{"formula": "Ge2SbScSe5", "sg": "P3m1", "xc": "GLLB-SC", "remark": "doubtful", "mean electron effective mass [m_e]": 0.59}
{"formula": "Cd2Zn3S3Se2", "sg": "R3m", "case": "+0.8% biaxial strain in the (0001) plane", "xc": "WC", "mean electron effective mass [m_e]": 0.13}
{"formula": "O8SiTi3", "sg": "P2/m", "case": "-1.2% biaxial strain parallel to (001)", "xc": "DFT-PBE", "remark": "doubtful", "mean electron effective mass [m_e]": 0.98}
{"formula": "AsMg3P", "sg": "Pmm2", "xc": "PW91", "remark": "doubtful", "mean electron effective mass [m_e]": 0.18}
{"formula": "Cu2InO4Sc", "sg": "P-31m", "xc": "DFT-PBEsol", "mean electron effective mass [m_e]": 0.63}
{"formula": "ordered Ge0.5Si0.5O2", "sg": "I-4", "case": "+2.4% biaxial strain parallel to (110), zero out-of-plane strain", "xc": "DFT-r2SCAN", "mean electron effective mass [m_e]": 0.54}
{"formula": "BaO6SrTiZr", "sg": "Pmm2", "case": "+4.5% biaxial strain parallel to (001)", "xc": "rSCAN", "remark": "doubtful: the result may have an error that comes from the set-up or the analysis", "mean electron effective mass [m_e]": 1.61}
{"formula": "PbHfO3 (lead hafnium oxide)", "sg": "I4/m", "xc": "DFT-PBE", "mean electron effective mass [m_e]": 0.40}